macedonite (PbTiO$_3$), titanium-site rhenium; DFT (r2SCAN); nearest-neighbor Re-O distance (charge state 0): 1.94 Å; displacement of Re from the lattice site in charge state 0: 0.29 Å
trigonal LiNbO$_3$, niobium-site rhenium; DD-RSH-CAM; nearest-neighbor Re-O distance (charge state -1): 1.97 Å; displacement of Re from the lattice site in charge state -1: 0.15 Å; nearest-neighbor Re-O distance (charge state -3): 1.98 Å; displacement of Re from the lattice site in charge state -3: 0.16 Å; nearest-neighbor Re-O distance (charge state -4): 1.96 Å; displacement of Re from the lattice site in charge state -4: 0.14 Å
Zn2SnO4 [P4122], Re on Sn's site; DD-RSH-CAM; nearest-neighbor Re-O distance (charge state +3): 1.75 Å; displacement of Re from the lattice site in charge state +3: 0.10 Å; nearest-neighbor Re-O distance (charge state +2): 1.76 Å; displacement of Re from the lattice site in charge state +2: 0.06 Å; nearest-neighbor Re-O distance (charge state +1): 1.89 Å; displacement of Re from the lattice site in charge state +1: 0.01 Å